DFT results

With DFT-r2SCAN, we obtain for a P dopant on a Si site in alpha-quartz silica [P3₂21, #154] (charge +1, atom: O with 1 P at 1.53 Å and 1 Si at 1.67 Å, 1.5 Å from the defect) a ground-state q_Bader(O) of -1.57 e and a change in O Bader charge relative to the perfect crystal of 0.05 e. Calculations on the complex formed by a Sn dopant on a Hf site and a F dopant on an O site in monoclinic hafnium oxide (charge state -1, at the O site coordinated by 3 Hf at 2.04–2.14 Å) with DFT-r2SCAN yield a q_Bader(O) averaged over 3 atoms 2.4 Å from the defect center of -1.31 e, a Bader charge on a single Hf atom at 2.8 Å from the defect centre of 2.65 e, a Bader charge on a single O atom at 2.9 Å from the defect centre of -1.34 e, a Bader charge on a single Hf atom at 3.1 Å from the defect centre of 2.64 e, a q_Bader(O) averaged over 2 atoms 3.1 Å from the defect center of -1.31 e and a Bader charge on a single O atom at 3.2 Å from the defect centre of -1.36 e.